Simulation summary

r²SCAN predicts that NiPtSi2 (P4mm) has a NN Ni–Si separation of 2.29 Å and a NN Pt–Si separation of 2.40 Å.
r²SCAN+rVV10 predicts that Ba4CuInS6 (P2_1/c, #14) has a NN Cu–S separation of 2.29 Å, a NN In–S separation of 2.45 Å and a NN Ba–S separation of 3.02 Å.